- Si(111), with one H on each top Si atom, then modified (added H: 1.7 per nm²), recoil ejection of H from the surface, kick along the outward normal to the H atom, which has 1 H-Si bond to the surface and is outermost, 1.15 nm² cell at 0 K: r²SCAN molecular dynamics (remark: this method missed its lab check on differences between elements' cohesive energies; from the kinematics of one elastic head-on hit from behind, so not a sputtering threshold) binary-collision lower limit on the He ion energy needed for the threshold recoil 5.44 eV, binary-collision lower limit on the Ne ion energy needed for the threshold recoil 19.3 eV, binary-collision lower limit on the Ar ion energy needed for the threshold recoil 36.4 eV, binary-collision lower limit on the Kr ion energy needed for the threshold recoil 74.4 eV, binary-collision lower limit on the Xe ion energy needed for the threshold recoil 116 eV, min. e-beam energy for threshold recoil 1.61 keV
- Mo(110), with half a layer of O in threefold hollows (2×1), then modified (added F: 7.2 per nm²), recoil ejection of F from the surface, outward normal impulse on the fluorine atom, bound to the surface via 3 molybdenum neighbors and recessed 0.02 Å from the highest atom, 1.12 nm² simulation cell at 0 K: r²SCAN molecular dynamics (remark: this method missed its lab check on differences between elements' cohesive energies; from the kinematics of one elastic head-on hit from behind, so not a sputtering threshold) binary-collision lower limit on the He ion energy needed for the threshold recoil 8.89 eV, binary-collision lower limit on the Ne ion energy needed for the threshold recoil 5.12 eV, binary-collision lower limit on the Ar ion energy needed for the threshold recoil 5.85 eV, binary-collision lower limit on the Kr ion energy needed for the threshold recoil 8.48 eV, binary-collision lower limit on the Xe ion energy needed for the threshold recoil 11.6 eV, min. e-beam energy for threshold recoil 42.5 keV
- fluorinated rutile SnO2(110), with 4.7 terminal F and 4.7 bridging F per nm², recoil ejection of F from the surface, PKA: outermost F with 1 F–Sn bond to the surface, direction: outward normal, cell: 1.29 nm², temperature: 0 K: r²SCAN molecular dynamics (remark: not checked against measurements; not converged with the k-mesh; from the kinematics of one elastic head-on hit from behind, so not a sputtering threshold) binary-collision lower limit on the He ion energy needed for the threshold recoil 7.88 eV, binary-collision lower limit on the Ne ion energy needed for the threshold recoil 4.54 eV, binary-collision lower limit on the Ar ion energy needed for the threshold recoil 5.19 eV, binary-collision lower limit on the Kr ion energy needed for the threshold recoil 7.52 eV, binary-collision lower limit on the Xe ion energy needed for the threshold recoil 10.3 eV, min. e-beam energy for threshold recoil 37.8 keV
- Si0.5Ge0.5(100) with OH bound to the Si and H bound to the Ge of every dimer, alternately on either side of the row, recoil ejection of H from the surface, H recoil perpendicular to and away from the surface, site 0.64 Å below the outermost atom, 1 H–Ge surface bond, cell area 1.22 nm², 0 K: r²SCAN molecular dynamics (remark: not checked against measurements; from the kinematics of one elastic head-on hit from behind, so not a sputtering threshold) binary-collision lower limit on the He ion energy needed for the threshold recoil 5.03 eV, binary-collision lower limit on the Ne ion energy needed for the threshold recoil 17.8 eV, binary-collision lower limit on the Ar ion energy needed for the threshold recoil 33.7 eV, binary-collision lower limit on the Kr ion energy needed for the threshold recoil 68.8 eV, binary-collision lower limit on the Xe ion energy needed for the threshold recoil 107 eV, min. e-beam energy for threshold recoil 1.48 keV